niobium tungsten sulfide (NbWS4) (space group Cm), ultrathin sheet, 1L nanosheet by PBE+D3(BJ) => density of states within about 0.2 eV of the Fermi level 0.486 states/eV per atom
B2 RuZr (space group Pm-3m), (110) surface, 9.1 Å film by PBE => density of states within about 0.2 eV of the Fermi level 0.742 states/eV per atom
tetragonal tungsten silicide, (0 0 1) surface plane, 11.7-Å-thick slab by AM05 => density of states within about 0.2 eV of the Fermi level 0.513 states/eV per atom
CuSe (copper monoselenide) (space group P4/nmm), ultrathin sheet, 1L nanosheet by rev-vdW-DF2 => density of states within about 0.2 eV of the Fermi level 0.668 states/eV per atom
RuCuAl4 intermetallic (space group P21/m), (1 0 0) surface plane, 12.4-Å-thick slab by PBE => density of states within about 0.2 eV of the Fermi level 0.465 states/eV per atom
NbWMo intermetallic (space group Fmm2), (0 1 0) surface plane, 11.4-Å-thick slab by PBEsol => density of states within about 0.2 eV of the Fermi level 0.831 states/eV per atom
D022-TiGa3, (1 0 0) surface plane, 5.7-Å-thick slab by PBE => density of states within about 0.2 eV of the Fermi level 0.812 states/eV per atom
TiCuAl3 intermetallic (space group P3m1), (11-20) surface plane, 6.2-Å-thick slab by PBEsol => density of states within about 0.2 eV of the Fermi level 0.782 states/eV per atom